Calculated properties

* 4H-CdI2, 2D form, layer number N = 1: HSE06@PBE electron affinity 3.56 eV